Computed values

[HSE06 hybrid DFT] WAlSe3S (Amm2): calculated band gap = 0.00 eV
[HSE06 hybrid DFT] BaCdS2O8 (R-3), in the BaMgS2O8 lattice: calculated band gap = 6.85 eV
[DFT (PBEsol)] TiNi3 (Fmmm): calculated band gap = 0.00 eV
[evGW@r2SCAN] Li4BaP2 (R-3m): calculated band gap = 1.73 eV
[HSE06 hybrid DFT] CaWO4 (P2/c), (100) in-plane biaxial strain of -0.8%: calculated band gap = 4.97 eV
[HISS] Y2IrSi (Amm2), +2% uniaxial strain along [001], other dimensions held: calculated band gap = 0.00 eV
[HSE06 hybrid DFT] GaAl4SbAs4 (Imm2), at 6 GPa: calculated band gap = 1.35 eV
[PBEsol+U] chalcopyrite ZnSiN2: calculated band gap = 3.33 eV
[HSE06 hybrid DFT] K2MgGeS4 (I-42m): calculated band gap = 4.08 eV
[r2SCAN meta-GGA] Zr2TiAg (P4/mmm): calculated band gap = 0.00 eV
[r2SCAN+SOC] Ti6NiAs2 (P-62m): calculated band gap = 0.00 eV
[HSE06 hybrid DFT] Rh5Sn (Cmmm): calculated band gap = 0.00 eV